First-principles data

Within r2SCAN+rVV10, the reaction C=C + HCl → C(Cl)-CH of one molecule with one C=C bond in a-C:H with a hydrogen content of 36 at.% (simulation cell C₉₆H₅₄) (at one 1.32 Å bond picked as typical, with the attacked C bonded to 3 C, and the double bond's other C to 1 H and 2 C at angles of 117° and 122° to the bond, before the molecule comes) (remark: the glass is a bond-switching model) is found to have a Bader charge of the attacked C of -0.22 e and a Bader charge of the double bond's other C of 0.14 e.